* m-ZrO2, calcium–chlorine complex (CaZr–ClO), charge -2, spin 1/2, on the O site with 3 Zr at a mean 2.09 Å, about C1 symmetry, nucleus: Zr with 7 O at 2.06 to 2.29 Å, 5.56 Å from the atom with the most spin: DD-PBE0 on HSE06 geometries (remark: hardly checked against measurements for such a metal; the orbital term is left out, and may be large; the isotropic part lacks core polarization) ⁹¹Zr dipolar hyperfine term T (A∥ = a_iso + 2T) 0.34 MHz